formula	space group	system	method	remark	electromigration wind-force coefficient K, Z*_wind × ρ, with j parallel to the jump vector (negative = force in the direction of electron flow) [uOhm cm]
Mo	Im-3m	jump of one solute W atom into a neighboring Mo vacancy, 2.73 Å jump with fractional vector 0.5, 0.5, 0.5	LAK + a wind-force scattering model	the same calculation in r2SCAN missed its lab check; the scattering model may not suit this case; its sign is often wrong in transition metals	84
Pd₂Al₃	No. 164	migration of a lattice Pd atom into a neighboring V_Pd site, jump distance 4.22 Å, fractional displacement (1, 1, 0)	RPBE + a wind-force scattering model	the same calculation in r2SCAN missed its lab check; its sign is often wrong in transition metals; the jump passes through an intermediate minimum	-266